Q: What does DFT (PBEsol) give for nitrogen at the oxygen position (N_O) (site 1 of 2) in monoclinic AuBiOSe in P2₁, monoclinic (1 of 8 replaced)?
A: The substitution energy is 3.6 eV.

Q: What does DFT (PBEsol) give for bismuth at the selenium position (Bi_Se) in tetragonal CdHgSe₂ in I4̄2d, tetragonal (1 of 16 replaced)?
A: The substitution energy is 1.8 eV.

Q: What does r²SCAN+D3(BJ) give for germanium at the tungsten position (Ge_W) in 2H-tungsten(IV) selenide (1 of 18 replaced)?
A: The substitution energy is 4.2 eV.

Q: What does DFT-LDA give for Mg substituting for Ag in CaAgBi in Cmc21 (1 in 8) (remark: doubtful: it includes the strain energy of another functional's geometry)?
A: The substitution energy is 0.3 eV.

Q: What does PET-MAD-S 1.6 (machine-learned potential) give for tin at the antimony position (Sn_Sb) in rhombohedral Al₂AsSb in R3̄m, rhombohedral (1 of 13 replaced)?
A: The substitution energy is 0.4 eV.

Task: estimate the HSE06 hybrid DFT result for strontium at the barium position (Sr_Ba) in orthorhombic BaCoSi₂ in Pmmn, orthorhombic (1 of 8 replaced) (remark: doubtful: it includes the strain energy of another functional's geometry).
Answer: substitution energy 0.1 eV

Task: estimate the SevenNet-0 (machine-learned potential) result for bismuth at the tellurium position (Bi_Te) (site 4 of 4) in trigonal Cd₃Zn₅S₄Te₄ in P3m1, trigonal (1 of 12 replaced).
Answer: substitution energy 1.1 eV

Task: estimate the PET-OMat-S (machine-learned potential) result for vanadium at the nickel position in B2 nickel monoaluminide (1 of 16 replaced).
Answer: substitution energy 1.8 eV